DFT results

compound & space group & theory & lowest optical phonon at the zone centre (negative if imaginary) [cm⁻¹] \\
\hline
Cu2In3Ti3 & P-62m, No. 189 & DFT-PBEsol & 86.13 \\